Calculated properties

Task: estimate the SevenNet-0 (machine-learned potential) result for tetragonal PdNiGe (P4/nmm, tetragonal).
Answer: enthalpy of formation -0.48 eV/atom

Task: estimate the DFT-PBEsol result for orthorhombic RhIrO$_4$ (Pmn2$_1$, orthorhombic) (+0.75% uniaxial strain along [100]).
Answer: mean atomic volume 10.5 Å³ per atom

Q: What does DFT-HSE06 give for trigonal MgGeNP (P3m1, trigonal)?
A: The computed minimum direct energy gap is 2.809 eV.

Q: What does DFT-PBE give for wurtzite AlSb (+1.2% biaxial strain in the (11-20) plane)?
A: The perpendicular strain ε$_⊥$ along the (11$\bar{2}$0) normal is -0.689 %.

Q: What does revPBE give for VNbC2 (P-6m2) (-3% biaxial strain in the (0001) plane, other dimensions held)?
A: The mean density of states in a window of roughly ±0.2 eV centred on E$_F$ is 0.553 states/eV per atom, the ⟨v$_F$⟩ is 3.707 10⁵ m/s, the E(ε) − E(0) is 40.46 meV atom⁻¹ and the average in-plane normal stress (+ tensile, − compressive) is -22.37 GPa.

Task: estimate the GFN1-xTB (tight binding) result for monoclinic ordered InP$_{0.125}$As$_{0.875}$ (Pm, monoclinic) (remark: without LO-TO splitting).
Answer: maximum zone-center phonon frequency (no LO-TO splitting) 328 cm⁻¹

Task: estimate the DFT-PBE result for cubic Lu$_3$Co$_6$Ge$_2$ (Im$\bar{3}$m, cubic).
Answer: magnetic moment per atom 0.34 μB per atom

Q: What does DFT-PBEsol give for cubic BaTiO$_3$ (Pm$\bar{3}$m, cubic) (+4.5% uniaxial strain along [001])?
A: The volumetric mass density is 5.994 g/cm³, the average nearest-neighbor distance ⟨d$_{NN}$⟩ is 2.155 angstrom, the d$_{min}$(Ba–first shell) is 2.786 angstrom, the largest Ba–ligand distance in the first coordination shell is 2.865 angstrom and the ⟨ε$_⊥$⟩ is -1.048 %.
Experiment gives unstrained BaTiO3 (cubic, Pm-3m) a density of 6.02 g/cm³.

Task: estimate the DFT-PBE result for rhombohedral MgIrAs$_2$ (R3m, rhombohedral) (at 3 GPa).
Answer: mean density of states in a window of roughly ±0.2 eV centred on E$_F$ 0.518 states/eV per atom and ⟨v$_F$⟩ 4.960 10⁵ m/s

Task: estimate the PBE+D3(BJ) result for trigonal ordered GaTe$_{0.75}$Se$_{0.25}$ (P3m1, trigonal) (+2% uniaxial strain along [0001]).
Answer: mean atomic volume 29.1 Å³ per atom

Task: estimate the GW (G₀W₀@PBE) result for zinc-blende ZnS.
Answer: computed minimum direct energy gap 3.120 eV
Experimentally, it has a band gap of 3.6 eV (sphalerite).

Q: What does DFT-PBEsol give for monoclinic Pd$_2$Au$_3$In$_2$Sn$_3$ (P2/m, monoclinic)?
A: The unit-cell parameter a is 6.105 angstrom, the lattice parameter b is 3.281 angstrom, the c is 10.47 angstrom, the volumetric mass density is 11.19 g/cm³, the average nearest-neighbor distance ⟨d$_{NN}$⟩ is 2.778 angstrom and the interaxial angle β in the conventional cell is 100.7 °.

Task: estimate the DFT-r2SCAN result for In2S2Te (I4/mmm).
Answer: enthalpy of formation -0.15 eV/atom

Q: What does PBE+D3(BJ) give for SnZnO2 (Pm)?
A: The enthalpy of formation is -1.19 eV/atom.

Q: What does DFT-PBE give for monoclinic LuSbPNF$_2$ (Pm, monoclinic) (+0.8% biaxial strain in the (010) plane)?
A: The mean atomic volume is 18.5 Å³ per atom.

Task: estimate the DFT-PBE result for trigonal MoSi$_2$C$_3$ (P3m1, trigonal).
Answer: mean density of states in a window of roughly ±0.4 eV centred on E$_F$ 0.314 states/eV per atom